Computed values

* zincblende Si$_{0.5}$Ge$_{0.5}$, Fe substituting for Si (Fe$_{Si}$), an ordered alloy, charge 0, spin 2, about C3v symmetry: r²SCAN on HSE06 geometries (remark: a mean over unlike nuclei or directions) net unpaired spin on all iron atoms combined 3.53 electrons, net unpaired spin on all germanium atoms combined 0.24 electrons, net unpaired spin on all silicon atoms combined 0.22 electrons